Within LDA (VWN), the (0001) surface of Sc4HfAl2 (R-3m) (14.5 Å film) is found to have a density of states within about 0.2 eV of the Fermi level of 1.353 states/eV per atom.

The (110) surface of Zr8N3O2 (C2/m) (11.0 Å film) was studied in r2SCAN meta-GGA, where its density of states within about 0.2 eV of the Fermi level equals 0.586 states/eV per atom.

The (010) surface of ScHf2Zr3N6 (C2/m) (14.4 Å film) was studied in r2SCAN meta-GGA, where its density of states within about 0.2 eV of the Fermi level equals 0.382 states/eV per atom.

The (010) surface of Pd4AuIn (C2/m) (5.9 Å film) was studied in r2SCAN meta-GGA, where its density of states within about 0.2 eV of the Fermi level equals 0.674 states/eV per atom.

Within HSE06 hybrid DFT, the (10-11) surface of Nb4Rh (R-3m) (11.4 Å film) is found to have a density of states within about 0.2 eV of the Fermi level of 0.769 states/eV per atom.

The (100) surface of Rh5Ge2Si (Pbam) (13.4 Å film) was studied in HSE06 hybrid DFT, where its density of states within about 0.2 eV of the Fermi level equals 0.432 states/eV per atom.

Within r2SCAN meta-GGA, SrAu3 (R-3m) is found to have a density of states within about 0.2 eV of the Fermi level of 0.288 states/eV per atom and a mean Fermi velocity of 8.418 10⁵ m/s.

Within r2SCAN+SOC, the (110) surface of Ta5WC6 (C2/m) (8.9 Å film) is found to have a density of states within about 0.2 eV of the Fermi level of 0.378 states/eV per atom.

A (001) film of Pt4NiCu4 (about 7 Å thick (on the ordered crystal's own axes), with Li for the outermost Cu) was studied in HSE06 hybrid DFT, where its density of states within about 0.2 eV of the Fermi level equals 0.341 states/eV per atom.

Ti2Au2C (R-3m) was studied in BEEF-vdW, where its density of states within about 0.2 eV of the Fermi level equals 0.474 states/eV per atom.

Within MS-B86bl, a (001) thin film of Fe4Co3 (about 10 Å thick ({100} on the underlying cubic axes), with Ru for the outermost Fe) is found to have a density of states within about 0.2 eV of the Fermi level of 0.868 states/eV per atom, a spin polarisation near the Fermi level of 4.39 % and a largest spin moment on one atom of 2.916 μB.

Within r2SCAN meta-GGA, the (10-10) surface of La3RhAl3Ge2 (P-62m) (12.5 Å film) is found to have a density of states within about 0.2 eV of the Fermi level of 0.486 states/eV per atom.